Simulation summary

We ran r²SCAN, from the optical spectrum on NdIrGeSi (space group Cmcm) and found that its plasma energy of the free electrons is 4.97 eV.
When Co7Ge (space group Pmm2, orthorhombic) is calculated with DFT-r2SCAN, the volume is 11.0 Å³/atom.
We ran r²SCAN+rVV10 on Sr2In2SnS7 (space group P2_1/m, monoclinic) and found that its shear modulus is 29 GPa and its Young's modulus is 74 GPa.
When ordered Ba0.5Sr0.5Sm2O4 (space group Pmc2_1, orthorhombic) is calculated with r²SCAN+rVV10 (remark: 4f moments left out), the net moment is 0.00 μB/atom.
We ran r²SCAN0 on dysprosium aluminate perovskite (remark: 4f moments left out) and found that its net moment is 0.00 μB/atom.
When CdInAsS (space group R3m) is calculated with DD-r²SCANH with spin-orbit coupling, the computed band gap is 0.98 eV.
When Ti3GeO8 (space group Cmmm, orthorhombic) is calculated with r²SCANh, the electronic permittivity is 5.73, the lowest optical vibration at Γ is -93 cm⁻¹ and the highest vibration at Γ, with the longitudinal shift is 836 cm⁻¹.
We ran DFT-HSE06 on SrSn4O9 (space group P321) and found that its energy of formation is -1.73 eV/atom.